Calculated properties

## InAl7N8 [Cm], K on Al's site, an ordered alloy, on the 2a site with 4 N neighbours at a mean 1.91 Å
DD-RSH-CAM results
minimum K–N interatomic distance in charge state 0: 2.37 Å
off-center displacement of K (charge state 0): 0.14 Å